r2SCAN+D3(BJ)-ATM predicts that the (10-10) surface of Ru3CuAl2 in P-3m1 (14.5 Å film) has a work function of 4.69 eV.
HISS predicts that a (11-20) film of BaPdP (about 8 Å thick (on the ordered crystal's own axes), with La for the outermost Ba) has a work function of 3.93 eV.
r2SCAN+D3(BJ) predicts that the (0001) surface of Ca3Mg4 in P63/m (8.2 Å film) has a work function of 3.29 eV.
r2SCAN predicts that the (110) surface of Sr2Ir in Fm-3m (10.1 Å film) has a work function of 2.90 eV.